DFT results

## the reaction HCOOH* → CHOH* + O* on Mo(110) precovered with 5.3 Cl per nm², 1.12 nm² cell
RPBE//rev-vdW-DF2 results
remark: the barrier may be too high, as the path starts above the reactants' lowest state; the layer rearranges into a higher form than its reference, and a lower one may exist
reverse activation barrier from the separately adsorbed products: 1.19 eV
energy of the transition state less that on the clean surface, both relative to the gas: 0.59 eV

## reaction H$_2$* + O* → OH* + H* on Ru(0001) precovered with 11.8 O per nm², 1.02 nm² cell
RPBE//rev-vdW-DF2 results
reverse activation barrier from the separately adsorbed products: 1.68 eV

## the reaction CO* → C* + O* on Rh(111) precovered with 4.0 CHC per nm², 1.01 nm² cell
rev-vdW-DF2 results
remark: this method missed its lab check on clean surfaces' barriers; the surface itself rearranges; the layer rearranges into a lower form than its reference; the barrier may be too high, as the path starts above the reactants' lowest state; the layer rearranges into a higher form than its reference, and a lower one may exist
reverse activation barrier from the separately adsorbed products: 1.83 eV